At the r2SCAN ΔSCF level, Zr on Si's site next to interstitial H in α-quartz SiO2 [P3221] (charge -1, atom: O with 1 Si at 1.63 Å and 1 Zr at 2.00 Å, 2.0 Å from the defect) (remark: such values missed their lab check) shows a ΔBE(O 1s) vs. defect-free bulk of -3.15 eV, an initial-state component of the oxygen 1s XPS chemical shift, referenced to the defect-free host of -2.24 eV and a final-state term of the O 1s CLS (referenced to the defect-free bulk) of -0.91 eV.

According to HSE06 ΔSCF on r2SCAN geometries, an O atom (of a hydroxyl; neighbours Ga at 2.02 Å (which has 5 O), In at 2.18 Å (5 O); H at 1.002 Å; 1.0 Å from the defect) at interstitial H (charge -1; as a hydroxyl; nearest metals Ga at 2.5 Å, In at 2.6 Å, In at 2.9 Å, Ga at 2.9 Å and In at 3.0 Å) in a-InGaZnO₄ (low density, 5.24 g/cc) (remark: a learned potential made the glass; metals trap two of the electrons, and in HSE06 such forms are almost never as stable as charge +1; includes a lasting rearrangement of the glass; without the cell's charged background, about 0.2 eV higher per unit of positive charge) has an O 1s core-level shift (CLS) from the mean O binding energy in the pristine film of 0.69 eV.

According to PBEsol ΔSCF on r2SCAN+rVV10 geometries, an O atom (in C5H8O2; bonded to C, and to Si of the surface; accepting an H bond from O) of reacted acetylacetone (enol) (inserted into a surface Si-Si bond) on OH/H-terminated Si(100)-(2×1) (one of each per dimer, all OH on the same side of the dimer row) (coverage 0.85 per nm²) (remark: not checked against measurements; other products may be lower) has a shift in oxygen 1s binding energy from that of oxygen bonded to carbon in acetylacetone vapor of -0.90 eV.

At the HSE06 ΔSCF on r2SCAN geometries level, an O atom (neighbours Zn at 1.95 Å (which has 4 O), Zn at 1.96 Å (4 O), Zn at 1.98 Å (4 O), In at 2.30 Å (5 O)) in amorphous 5:1:6 indium-gallium-zinc oxide (defect-free, quenched sample 4) (remark: not checked against measurements; a learned potential made the glass) shows an O 1s core-level shift (CLS) from the mean O binding energy in the pristine film of 0.29 eV.

According to HSE06 ΔSCF, an O atom (bonded to 2 Si at 1.64 to 1.65 Å with an angle of 152°; 1.5 Å from the defect's centre; 1.0 Å into the amorphous SiO2 from the interface) at a Ge vacancy (charge 0; 0.5 Å into the Si0.75Ge0.25 from the interface) in a stack of SiO₂ on Si₀.₇₅Ge₀.₂₅(001) biaxially strained to the Si lattice constant (remark: atoms' shifts narrowly missed their lab check; one small model of the interface; the alloy is an ordered stand-in; atoms move off their sites) has an O 1s BE shift vs. the same atom without the defect of 0.22 eV.

At the HSE06 ΔSCF on r2SCAN+rVV10 geometries level, an O atom (in CO2; bonded to C; accepting an H bond from O) of reacted CO2 (turned into CHO3 (with OH from the slab, on Hf)) on amorphous HfO₂ with 6.7 OH groups/nm² (coverage 0.84 per nm²) (remark: not checked against measurements; one small patch, and a learned potential made the glass; other products may be lower) shows an O 1s BE shift (reference: O attached to C in CO₂ vapor) of -5.55 eV.

At the HSE06 ΔSCF on r2SCAN geometries level, an O atom (neighbours Ga at 1.86 Å (which has 3 O), Ga at 1.87 Å (4 O), In at 2.33 Å (5 O), In at 2.47 Å (6 O); 2.11 Å from the defect) at an O vacancy holding one H (charge +1; as H on metal; the missing O was bonded to 1 In and 2 Ga; nearest metals Ga at 1.7 Å, Ga at 1.9 Å, In at 2.2 Å, Ga at 3.4 Å and In at 3.4 Å) in amorphous In-Ga-Zn oxide (In:Ga:Zn = 1:4:1) (remark: not checked against measurements; a learned potential made the glass; without the cell's charged background, about 0.2 eV higher per unit of positive charge) shows an O 1s core-level shift (CLS) from the mean O binding energy in the pristine film of 0.73 eV.

According to r2SCAN ΔSCF on r2SCAN+rVV10 geometries, an O atom (bonded to 2 Si of the surface) of reacted O3 (split into O (on Si) and O2 (on Ge and Si)) on dimerized (100) surface of Si₀.₅Ge₀.₅ with (2×1) periodicity and one hydrogen atom adsorbed on each dimer atom (coverage 0.82 per nm²) (remark: not checked against measurements; one random arrangement of the alloy; other products may be lower) has an O 1s XPS chemical shift referenced to the O-bonded O atom of gas-phase O₃ of -5.77 eV, an initial-state component of the O 1s binding-energy shift with respect to O bonded to one other O in the free O₃ molecule of -2.87 eV and a final-state contribution to the O 1s core-level shift relative to O bonded to O in gas-phase O₃ of -2.90 eV.

According to PBEsol ΔSCF on HSE06 geometries, an O atom (bonded to 2 Si at 1.63 to 1.69 Å with an angle of 117°; 3.3 Å from the defect's centre; 0.5 Å into the Si from the interface) at a Si dangling bond (backed by three Si, a model of the Pb1 centre) (charge 0; spin moment 1 μB; 1.0 Å into the Si from the interface) in a stack of SiO₂-on-Si(001) system compressed by 1.5% along both in-plane axes (remark: atoms' shifts narrowly missed their lab check; one small model of the interface; the mean of any spin-split line) has an O 1s BE shift vs. the same atom without the defect of -0.03 eV.

According to RPBE ΔSCF on r2SCAN+rVV10 geometries, an O atom (in O2; bonded to O, and to 2 Cu of the surface; one of 2 alike) of reacted O3 (split into O (on Cu) and O2 (on Cu)) on clean (100) surface of copper (coverage 0.99 per nm²) (remark: not checked against measurements; other products may be lower) has an O 1s XPS chemical shift referenced to O bonded to O in gas-phase O₃, with the work function of the surface without adsorbate added of -6.84 eV.

At the LAK ΔSCF on r2SCAN geometries level, an added O atom (bonded to 5 Ti at 2.05 to 2.26 Å; in the electrode's outer plane) at O on N's site (in the electrode's outer plane) in a stack of TiN(001)/a-HfO₂/TiN(001) stack (remark: atoms' shifts narrowly missed their lab check; one small model of the interface; the stack has a lower, rebuilt form; the shift's zero is unsure by a few tenths of an eV) shows a ΔE_B(O 1s) relative to the mean E_B 3 to 5.5 Å from the metal in amorphous HfO₂ without the defect of -0.72 eV.

According to r2SCAN ΔSCF on HSE06 geometries, an O atom (bonded to 1 Si at 1.60 Å and 2 Hf at 2.21 to 2.35 Å; 0.2 Å into the amorphous Hf0.5Zr0.5O2 from the SiO2/Hf0.5Zr0.5O2 interface nearest the channel's upper face) in a stack of Hf₀.₅Zr₀.₅O₂/SiO₂ gate stack on Si(001) (remark: atoms' shifts narrowly missed their lab check; one small model of the interface; a final state kept from drawing electrons into an empty level; includes this model's interface dipole) has an O 1s binding energy shift with respect to the average peak position within the amorphous SiO₂ on the upper surface of the channel of -0.94 eV.

At the HSE06 ΔSCF on r2SCAN geometries level, an O atom (neighbours Ga at 1.85 Å (which has 5 O), Zn at 1.91 Å (4 O), In at 2.13 Å (7 O)) in amorphous 1:2:1 indium-gallium-zinc oxide (defect-free, quenched sample 2) (remark: not checked against measurements; a learned potential made the glass) shows an O 1s core-level shift (CLS) from the mean O binding energy in the pristine film of -0.71 eV.

According to PBEsol ΔSCF on HSE06 geometries, an O atom (bonded to 1 H at 0.99 Å, 1 Ga at 1.88 Å and 1 In at 2.23 Å; bonded to the added H; 3.8 Å into the amorphous InGaZnO4 from the interface) at interstitial H (charge +1; 4.7 Å into the amorphous InGaZnO4 from the interface) in a stack of all-amorphous Al₂O₃-on-InGaZnO₄ stack (remark: atoms' shifts narrowly missed their lab check; one small model of the interface; includes a wider rearrangement of the stack; not converged with the cell's size) has a ΔBE(O 1s) vs. the interior mean of defect-free amorphous InGaZnO₄ of 1.63 eV and an initial-state (IS) core-level shift ΔE_IS of O 1s, with the mean binding energy inside the defect-free amorphous InGaZnO₄ taken as zero of 0.77 eV.

At the HSE06 ΔSCF on r2SCAN geometries level, an O atom (of a hydroxyl; neighbours In at 2.15 Å (which has 6 O), In at 2.23 Å (5 O), In at 2.43 Å (5 O); H at 0.976 Å; 0.98 Å from the defect) at interstitial H (charge -1; as a hydroxyl; nearest metals In at 2.6 Å, In at 2.6 Å, Zn at 2.7 Å, In at 2.7 Å and Zn at 2.7 Å) in amorphous In-Zn oxide (In:Zn = 1:1) (remark: a learned potential made the glass; the structure isn't a minimum in HSE06; it may ionize in a larger cell; metals trap two of the electrons, and in HSE06 such forms are almost never as stable as charge +1; includes a lasting rearrangement of the glass; without the cell's charged background, about 0.2 eV higher per unit of positive charge) shows an O 1s core-level shift (CLS) from the mean O binding energy in the pristine film of 1.74 eV.

According to HSE06 ΔSCF on r2SCAN+rVV10 geometries, an O atom (in C2H6AlO3; bonded to H, O and Al; donating an H bond to O) of the adsorbed product of the step O-AlMe2* + O3 → O-AlMe(CH2-OOOH)* (earlier: AlMe3 monomer binds at O-H and loses Me as CH4) on hydroxylated α-Al₂O₃(0001) (15.3 bridging OH/nm²) (coverage 0.73 per nm²) (remark: not checked against measurements; the product may have lower forms) has an O 1s XPS chemical shift referenced to the O-bonded O atom of gas-phase O₃ of -3.97 eV.

According to HSE06 ΔSCF on r2SCAN geometries, an O atom (neighbours Ga at 2.00 Å (which has 5 O), In at 2.09 Å (5 O), In at 2.14 Å (6 O), In at 2.18 Å (5 O)) in non-crystalline In-Ga oxide of metal composition In:Ga = 3:1 (defect-free, quenched sample 1) (remark: not checked against measurements; a learned potential made the glass) has an O 1s core-level shift (CLS) from the mean O binding energy in the pristine film of 0.31 eV.

At the r2SCAN ΔSCF level, the O–H complex (Oᵢ–Hᵢ) in monoclinic zirconium dioxide [P2₁/c, #14] (charge +1, on the O site with 3 Zr at 2.05 to 2.16 Å, atom: O with 1 O at 1.49 Å and 3 Zr at 2.21 to 2.23 Å, bonded to the defect's own O) (remark: such values missed their lab check) shows an O 1s core-level shift relative to the same site in the perfect crystal of 2.86 eV, an O 1s core-level binding energy shift relative to the average over O sites in the perfect crystal of 2.63 eV, an O 1s BE shift due to initial-state effects, relative to the same lattice site in the pristine bulk of 2.69 eV and a screening contribution to the O 1s binding-energy shift with respect to the corresponding site in the pristine crystal of 0.17 eV.

At the r2SCAN ΔSCF level, an O atom (neighbours Zn at 1.99 Å (which has 5 O), In at 2.00 Å (5 O), In at 2.05 Å (5 O)) in amorphous 10:1:1 indium-gallium-zinc oxide (defect-free, quenched sample 2) (remark: not checked against measurements; a learned potential made the glass) shows an O 1s core-level shift (CLS) from the mean O binding energy in the pristine film of -0.18 eV.